- barium metatitanate in No. 11, (001) face, 18.9-Å-thick slab: HISS calculated smallest direct gap 6.051 eV [experimental value: bulk BaTiO3 (tetragonal, P4mm): smallest direct gap 3.13 eV (single crystal, 298 K, from k^2 extrapolation, optical absorption edge)]
- RhPt2 in No. 141, (001) face, 11.6-Å-thick slab: r2SCAN+SOC work function 5.43 eV
- K2VCl3F in No. 71, (010) face, 9.8-Å-thick slab: PBEsol (remark: not the ground state) largest spin moment on one atom 2.306 μB
- YCu6Ge2 in No. 123, neutral Cu vacancy (14-fold site), 36-atom supercell: rMS-RPBEl density of states within about 0.4 eV of the Fermi level 0.333 states/eV per atom
- corundum-type diindium trioxide in No. 167, Fe replacing In, site fraction 1/16: r2SCAN lattice constant a 5.482 Å, lattice constant c 14.51 Å, mean distance from the doped site to its 6 nearest neighbours 2.087 Å, change in volume per atom -1.275 %
- SnGe3Si2N8 in No. 166: DD-RSH-CAM calculated widest gap near the Fermi level 3.183 eV, calculated gap between filled and empty levels 3.183 eV
- Cr3Ir in No. 223: AM05 density of states within about 0.4 eV of the Fermi level 1.373 states/eV per atom
- YScAs in No. 129: optB86b-vdW density of states within about 0.2 eV of the Fermi level 0.795 states/eV per atom
- Na2AgAsS4 in I-4, (100) surface, 7.0 Å film: SevenNet-l3i5 (machine-learned potential) surface energy 0.14 J/m²
- BeGePAs in No. 24, neutral Ge antisite on the P site, supercell size: 64 atoms, reference: pure elements: r2SCAN (remark: doubtful) formation energy 1.59 eV
- AgAuSn in No. 216: r2SCAN+SOC density of states within about 0.4 eV of the Fermi level 0.369 states/eV per atom
- TaV5C4, thin film exposing the (100) face, approximately 12 Å thick, indexed in the unit cell of the ordered structure: HISS+SOC (remark: doubtful: the run may have ended in a false, metastable or unconverged electronic or spin state) density of states within about 0.2 eV of the Fermi level 0.340 states/eV per atom